Calculated properties

The (001) facet of Li2AgSn2 (I4_1/amd, tetragonal) (9.9 Å thick film) was studied in PET-OMat-S (machine-learned potential), where its surface energy equals 0.9 J/m2.